Computed values

Calculations on rhombohedral CdTe2Zn in #160 with revTPSS yield a reciprocal of the direction-averaged inverse hole effective mass of 0.194 mₑ.
Calculations on monoclinic AlGa2N4Y in #8 with PBE (remark: doubtful) yield a reciprocal of the direction-averaged inverse hole effective mass of 0.846 mₑ.
With PBEsol+D3(BJ), we obtain for AgCl6Cs2Sb double perovskite (+2% biaxial strain in the (110) plane) a reciprocal of the direction-averaged inverse hole effective mass of 0.337 mₑ, a strain-induced change in total energy of 2.857 meV/atom and an average in-plane stress (tensile positive) of 0.921 GPa.
Calculations on monoclinic AlAsGaP in #8 (+3% uniaxial strain along [100]) with LDA yield a reciprocal of the direction-averaged inverse hole effective mass of 0.206 mₑ.